First-principles data

Formula & Symmetry & System & Theory & Remark & Result & observed \\
\hline
Pd5SeZn & P4/mmm, #123 & - & DFT-PBEsol & - & DOS within ~0.4 eV of EF 0.332 states/eV per atom & - \\
FeZn2 & I4/mmm, #139 & (110)-oriented surface, 9.1 Å thin film & DFT-PBEsol & doubtful & electron spin polarization in an energy window around EF -24.54 % & - \\
Mg7ZnO8 & Pmmm & neutral Mg vacancy (site 3 of 4), 32-atom cell & DFT-PBEsol & - & net spin magnetic moment per cell 2.003 μB; maximum local spin moment 0.245 μB & - \\
rock-salt GaN & - & bismuth at the gallium position (Bi_Ga), substituted fraction x = 1/27 & AM05 & - & calculated largest energy gap near the Fermi level 1.154 eV; calculated energy separation between the highest filled and lowest empty states 1.154 eV & undoped GaN (P63mc): band gap 3.39 eV (bulk) \\
CoGe2Si2W & P4/mmm, #123 & gallium at the silicon position (Ga_Si), x_Ga = 12.5% & DFT-PBEsol & - & DOS within ~0.4 eV of EF 0.323 states/eV per atom & - \\
BaHfSe3 & Cmcm, #63 & (001)-oriented surface, 10.4 Å thin film & BEEF-vdW & doubtful: it includes the strain energy of another functional's geometry & surface energy per unit area 0.37 J m-2 & - \\
Ge15Sn & Cm, #8 & neutral tin-on-germanium antisite (Sn_Ge) (site 14 of 15), 48-atom supercell & hybrid DFT (HSE06) & - & calculated energy separation between the highest filled and lowest empty states 0.124 eV & - \\
Cu2P3Zr2 & P-1, #2 & neutral phosphorus self-interstitial (P_i), 28-atom supercell & DFT (LDA) & - & DOS within ~0.4 eV of EF 0.361 states/eV per atom & - \\
MgLaRhSi2 & F222 & - & MACE-MPA-0 (machine-learned potential) & - & C44 70.54 GPa; Voigt-Reuss-Hill Poisson ratio ν_VRH 0.276; longitudinal acoustic velocity (polycrystalline average) 5.619 km s⁻¹; aggregate shear-wave velocity VS 3.123 km s⁻¹; Debye temperature from elastic constants 388.3 K & - \\
S4VW & Pmma, #51 & isolated sheet, layer count 1 & optB88-vdW & doubtful: it includes the strain energy of another functional's geometry & E_form -0.97 eV atom⁻¹ & - \\
C3MoTaTi2 & P-1, #2 & - & r2SCAN+SOC & doubtful: it includes the strain energy of another functional's geometry & mixing enthalpy with respect to C2/m Ti2Ta2C3 and C2/m Ti2Mo2C3 6.623 meV/atom & - \\
BiIrSc & F-43m, #216 & - & DFT-PBEsol & - & bulk elastic modulus 120 GPa & - \\
PtTe5 & Cmmm & (100) surface, 4.1 Å film & r2SCAN+SOC & doubtful: it includes the strain energy of another functional's geometry & surface energy per unit area 0.37 J m-2 & - \\
Hf4N4V & I4/m, #87 & (100)-oriented surface, 3.4 Å thin film & DFT-PBEsol & doubtful & maximum local spin moment 1.676 μB & - \\
YbHg3 & P63/mmc & (0001) surface, 9.9 Å film & DFT (r2SCAN) & - & surface energy per unit area 0.63 J m-2 & - \\
Mg3Ni4Ti & P4/mmm, #123 & (110)-oriented surface, 10.5 Å thin film & DFT (r2SCAN) & - & surface energy per unit area 1.50 J m-2 & - \\